LuNi2B2C (I4/mmm) by B3LYP => E_f -0.48 eV/atom
chalcopyrite AgInS2 (I-42d) by PBE => E_f -0.44 eV/atom
monoclinic Cu2GeS3 by LDA => E_f -0.39 eV/atom [experiment: formation enthalpy -0.3691 eV/atom (298 K, EMF)]
ThSi2 (P6/mmm) by rev-vdW-DF2 => E_f -0.61 eV/atom [experiment: formation enthalpy -174.1 kJ/mol (hexagonal, 298 K)]